Calculated properties

## CuScMg2 [F-43m]
DFT-PBEsol results
density of states within about 0.2 eV of the Fermi level: 0.606 states/eV per atom
mean Fermi velocity: 3.839 10⁵ m/s
shear modulus (Hill average): 33.34 GPa
Young's modulus (Hill average): 84.80 GPa
elastic constant C11: 84.63 GPa
elastic constant C12: 50.56 GPa